[DFT (r2SCAN)] triclinic Na2C2O4(CO3) [P-1, no. 2], species: CO2, start: crystal: mass of CO2 liberated in step 1 per unit mass of starting material = 22.7 %